Simulation summary

P₄ON₆ [Pnnm, no. 58] / HSE06 / net spin moment 0.00 μB/atom
BiO₂ [C2/c, no. 15] / r2SCAN+rVV10 / net spin moment 0.00 μB/atom
PdZnSeO₆ [P3̄1c, no. 163] / r2SCAN+rVV10 / net spin moment 0.00 μB/atom
CoMn₃Si₄ [R3, no. 146] / r²SCAN / net spin moment 0.78 μB/atom
Ga2GeS [I-42d] / r²SCAN / net spin moment 0.00 μB/atom
CoF₃ [R3̄c, no. 167] / HSE06 / net spin moment 0.00 μB/atom
ZnRb₃H₅ [I4/mcm, no. 140] / r²SCAN / net spin moment 0.00 μB/atom
Sn₂CuY [Cmcm, no. 63] / r²SCAN / net spin moment 0.00 μB/atom